Computed values

r2SCAN meta-GGA gives LiLuOSe [P4/nmm] a Li-site V_zz of -0.066 ×10²¹ V/m², an asymmetry parameter η of the Li EFG tensor of 0.00, a Li quadrupolar coupling constant C_Q (absolute value) of 0.064 MHz, a max. NQR freq. (Li) of 0.032 MHz, a Lu-site V_zz of 21.3 ×10²¹ V/m² and an asymmetry parameter η of the Lu EFG tensor of 0.00.
r2SCAN meta-GGA gives DyRu₂SiC [Cmcm, no. 63] a real dielectric function ε_1(633 nm) of 3.4 and an imaginary part of the dielectric constant at a wavelength of 633 nm of 19.